Computed values

Formula, Space group, Case, Theory, Remark, Result, experiment
Cs5AuO2Se, P4/mmm, -, r2SCAN, doubtful, harmonic average of the effective mass of holes over crystal directions 1.896 mₑ, -
ZrO2, "P4_2/nmc, #137", under an applied pressure of 20 GPa, HSE06+BSE, -, refractive index at 589 nm including excitonic effects 2.353, "ZrO2 (tetragonal, P42/nmc): refractive index = 2.05 (film, visible region, approximate)"
Na2Al2SSe3, "C2, #5", -, r2SCAN+D3(BJ)-ATM, doubtful: it includes the strain energy of another functional's geometry, formation energy -1.28 eV/atom, -
Cs2Ga2BiAsO, Cm, -, HSE06, -, enthalpy of mixing ΔH_mix from the C2/m end members Cs2Ga2As2O and Cs2Ga2Bi2O 26.95 meV atom⁻¹, -